Simulation summary

HSE06 gives NbPt3 (P63/mmc) a Debye temperature from elastic constants of 331.6 K. PBEsol predicts that monoclinic GaSb2BP4 (Pm) has a Debye temperature from elastic constants of 288.7 K. PBEsol gives monoclinic VB3 (C2/m) a Debye temperature from elastic constants of 1231 K. HSEsol+SOC gives tetragonal Fr2ZnF4 (I4/mmm) a Debye temperature from elastic constants of 175.2 K. PBEsol predicts that tetragonal Pd2PtAl (P4/mmm) has a Debye temperature from elastic constants of 317.4 K. PBEsol predicts that triclinic ZnIn2SSe3 (P1) has a Debye temperature from elastic constants of 214.4 K. HISS+SOC predicts that tetragonal Ca5Bi2O2 (P4/mmm) has a Debye temperature from elastic constants of 305.5 K. r2SCAN gives monoclinic YWN3 (P2_1/m) a Debye temperature from elastic constants of 346.1 K. PBEsol predicts that Ba2CdBi2 (Cmc21) has a Debye temperature from elastic constants of 144.9 K. PET-OMAD-S (machine-learned potential) predicts that AlIn2N3 (Imm2) has a Debye temperature from elastic constants of 460.4 K. PBEsol gives WRu2Si (P4/mmm) a Debye temperature from elastic constants of 483.1 K. PBEsol predicts that RbKP2F8 (C2) has a Debye temperature from elastic constants of 168.9 K.